Simulation summary

Formula & Symmetry & Theory & Remark & Result & experiment \\
\hline
orthorhombic AgHI$_2$ & Pccm & r2SCAN+rVV10 & - & m$_h$* (DOS) 1.1 m_e; effective density of states for holes at room temperature 3.1e+19 cm^-3; energy separation ΔE to the next valence band 0.00 eV & - \\
AuCu3-type LuPd$_3$ & - & r2SCAN & - & occupation n_5d per Lu atom 2.0; occupied Lu 5d band center relative to the Fermi level -2.78 eV; occupation n_4f per Lu atom 14; occupied Lu 4f band center relative to the Fermi level -4.20 eV; occupation n_4d per Pd atom 9.3; occupied Pd 4d band center relative to the Fermi level -2.54 eV & - \\
rhombohedral KNdS$_2$ & R$\bar{3}$m & r2SCAN+rVV10 & - & occupation n_3p per K atom 6.0; mean energy of the filled potassium 3p states measured from the valence band edge -12.56 eV; occupation n_5d per Nd atom 1.8; occupation n_3p per S atom 4.9; mean energy of the filled sulfur 3p states measured from the valence band edge -1.24 eV & - \\
orthorhombic Hg$_3$CdTe$_4$ & Pmn2$_1$ & r2SCAN+rVV10 & - & stiffness matrix element C$_{44}$ 10.7 GPa; stiffness matrix element C$_{55}$ 10.7 GPa; stiffness matrix element C$_{66}$ 11.3 GPa & - \\
orthorhombic Pt$_3$Ge & Imma & r2SCAN & - & plasma energy 1.72 eV; rms Fermi velocity ⟨v_F²⟩^(1/2) 3.10 ×10⁵ m/s; bulk resistivity × electron mean free path 53.7 ×10⁻¹⁶ Ω m²; minimum plasma frequency 1.65 eV; maximum plasma energy ħω_p 1.79 eV; ρ$_{0λ}$ along the best axis 49.2 ×10⁻¹⁶ Ω m² & - \\
Mg3(AsO4)2·8H2O & C2/m & r2SCAN+rVV10 shifted to the HSE06 gap & - & refractive index at 589 nm in a direction 17° from the a axis 1.59; refractive index n$_b$ at 589 nm 1.61; refractive index (589 nm, 32° from c) 1.62 & refractive index 1.571 (hoernesite, monoclinic, at 589 nm) \\
monoclinic Hf$_2$IrGe & P2$_1$/m & r2SCAN & - & main component V$_{zz}$ of the EFG tensor at Ge -4.11 ×10²¹ V/m²; EFG asymmetry (Ge) 0.93; magnitude of e²qQ/h at the Ge site 19.5 MHz; highest ν$_{NQR}$(Ge) 3.00 MHz & - \\
monoclinic La$_2$Ru$_2$Al$_2$C & C2/m & r2SCAN & - & elastic shear modulus 37.5 GPa; tensile modulus 96.8 GPa; Poisson's ratio σ 0.29; calculated density 6.39 g/cm3; bulk modulus under hydrostatic loading 70.5 GPa; universal anisotropy factor A$_U$ 0.95 & - \\
tetragonal Hf$_4$Mn$_3$Ru & P4/mmm & r2SCAN & metallic, and in good metals electrons carry most of the heat & ratio of bulk modulus to shear modulus 1.94; longitudinal sound velocity 4.44 km/s; transverse elastic wave velocity v$_t$ 2.46 km/s; Debye velocity 2.74 km/s; characteristic Debye temperature Θ 320 K; theoretical minimum κ$_L$ 0.81 W m-1 K-1 & - \\
orthorhombic Sc$_2$ZrFe & Imm2 & r2SCAN & - & mean atomic volume 20.0 Å³ per atom & - \\
monoclinic Sr$_3$MgAg$_3$ & C2/m & r2SCAN & - & mean atomic volume 30.4 Å³ per atom & - \\
RbZn2(BO3)Cl2 & R32 & r2SCAN & - & m$_e$* in the ab plane 0.50 m_e; m$_e$* along c 0.53 m_e & - \\